Computed values

SrCaCoMoO6 [I-4] was studied in HSE06, where its maximum local spin moment equals 2.697 μB.

Ga<sub>4</sub>V<sub>8</sub>BC<sub>3</sub> [R3m] was studied in WC (remark: doubtful: it includes the strain energy of another functional's geometry), where its E<sub>f</sub> equals -0.5 eV/atom.

the Ni<sub>4</sub>Sc<sub>5</sub>Mg (110) surface [P4/mmm] (4.5 Å film) was studied in HISS, where its calculated VBM–CBM gap equals 0.0 eV.

Within r²SCAN, the In<sub>2</sub>AgAsSe<sub>2</sub> (100) surface [I-4m2] (10.7 Å film) is found to have a workfunction of 4.7 eV.